α-manganese sulfate, temperature: 600 K | r²SCAN+U | κL along a: 2.6 W/mK | κL along b: 1.7 W/mK | c-axis phonon thermal conductivity kph: 2.0 W/mK
tetragonal AgIn₄AlSe₈ [P4̄2m], temperature: 600 K | r²SCAN+rVV10 | phononic part of the thermal conductivity: 0.77 W/mK | lattice thermal conductivity without isotope scattering: 0.78 W/mK | lattice thermal conductivity κL for 100 nm grains: 0.64 W/mK | phonon thermal diffusivity Dph: 0.52 mm²/s | CV: 1.48 MJ/(m³ K) | heat-capacity-weighted anharmonic linewidth-to-frequency ratio in percent: 5.6
rhombohedral KNdTe₂ [R3̄m], temperature: 300 K | r²SCAN+rVV10 | phononic part of the thermal conductivity: 2.9 W/mK | lattice thermal conductivity without isotope scattering: 3.0 W/mK | lattice thermal conductivity κL for 100 nm grains: 2.3 W/mK | phonon thermal diffusivity Dph: 2.6 mm²/s | CV: 1.10 MJ/(m³ K) | heat-capacity-weighted anharmonic linewidth-to-frequency ratio in percent: 1.4
chalcopyrite CdSnP2 [I-42d], at 300 K | r²SCAN+rVV10 | phononic part of the thermal conductivity: 17 W/mK | lattice thermal conductivity without isotope scattering: 17 W/mK | lattice thermal conductivity κL for 100 nm grains: 5.6 W/mK | phonon thermal diffusivity Dph: 11 mm²/s | CV: 1.49 MJ/(m³ K) | heat-capacity-weighted anharmonic linewidth-to-frequency ratio in percent: 0.48; vs expt.: thermal conductivity 14 W/(m K) (chalcopyrite, 300 K)